DFT results

* scandium tantalum carbide (Sc4Ta2C5) (Cm): r2SCAN meta-GGA shear modulus 136 GPa, modulus of elasticity in tension 320 GPa